r2SCAN+rVV10 gives amorphous Al49Si32Hf19 oxynitride with 20% N (remark: a learned potential made the glass; this method failed its lab check; its conductivities tend to be low) an Allen–Feldman (AF) thermal conductivity at T = 300 K of 0.973 W/m·K and a thermal diffusivity (300 K) of 0.424 mm²/s.

r2SCAN+rVV10 gives amorphous Ta50Si43Ti7 oxide (remark: a learned potential made the glass; this method failed its lab check; its conductivities tend to be low) an Allen–Feldman (AF) thermal conductivity at T = 300 K of 0.652 W/m·K and a thermal diffusivity (300 K) of 0.327 mm²/s.

r2SCAN+rVV10 predicts that a-SiLaTiO$_{x}$ (Si:La:Ti = 67:19:14) (remark: a learned potential made the glass; this method failed its lab check; its conductivities tend to be low) has an Allen–Feldman (AF) thermal conductivity at T = 300 K of 0.703 W/m·K and a thermal diffusivity (300 K) of 0.375 mm²/s.

r2SCAN+rVV10 predicts that a-TaTiBiTeO$_{x}$ (Ta:Ti:Bi:Te = 31:31:17:21) (remark: a learned potential made the glass; this method failed its lab check; its conductivities tend to be low) has an Allen–Feldman (AF) thermal conductivity at T = 300 K of 0.658 W/m·K and a thermal diffusivity (300 K) of 0.294 mm²/s.